{"compound": "cubic Pt₂CuLi", "space_group": "Fm-3m", "method": "HSEsol", "cell volume per atom [Å3/atom]": 13}
{"compound": "tetragonal HfPbO₄", "space_group": "I-4m2", "system": "at the lattice parameters of HfSnO₄", "method": "HSE06+BSE", "589 nm refractive index with excitonic contributions included": 2.244}